Computed values

At the r²SCAN+rVV10 level, the reaction O-[C3H9Si]* + MoF6 → O-MoF5* + [C3H9Si]F at a full inhibitor layer of (dimethylamino)trimethylsilane (bound by SiMe3(NMe2) + H* → SiC3H9* + C2H7N; 2.8 per nm²), less one molecule per cell, on a-SiO2 with an OH site density of 4.1 sites/nm² (1.45 nm² supercell) (remark: an unconfirmed saddle; one patch of a glass that a learned potential made; the slab has a lower form) shows a length of the reacting Si–F bond in the transition-state structure of 1.98 angstrom, a length of the reacting Mo–O bond in the transition-state structure of 2.15 angstrom, a length of the reacting Si–O bond in the transition-state structure of 2.04 angstrom and a length of the reacting Mo–F bond in the transition-state structure of 2.00 angstrom.
At the r²SCAN+rVV10 level, the reaction O-[C4H12NSi]* + WF6 → O-WF5* + [C4H12NSi]F at a full inhibitor layer of bis(dimethylamino)dimethylsilane (bound by SiMe2(NMe2)2 + H* → SiC4H12N* + C2H7N; 1.8 per nm²) on amorphous Al2O3 with 7.2 OH per nm² (1.11 nm² cell) (remark: an unconfirmed saddle; one patch of a glass that a learned potential made; the slab has a lower form) shows a length of the reacting Si–F bond in the transition-state structure of 1.92 angstrom, a length of the reacting W–O bond in the transition-state structure of 1.87 angstrom, a length of the reacting Si–O bond in the transition-state structure of 1.86 angstrom and a length of the reacting W–F bond in the transition-state structure of 2.08 angstrom.